DD-PBE0 on HSE06 geometries predicts that the Li_Al–Ti_Al center in wurtzite AlN (charge 0, spin 1/2, about Cs symmetry, nucleus: N with 3 Al at 1.82 to 1.84 Å and 1 Li at 1.94 Å, 3.33 Å from the atom with the most spin, mean of 2 alike) has an isotropic ¹⁴N hfcc of 3.13 MHz, a ¹⁴N anisotropic hyperfine constant b (A∥ = a + 2b) of 1.98 MHz and a Voronoi spin population of the atom of 0.036 electrons.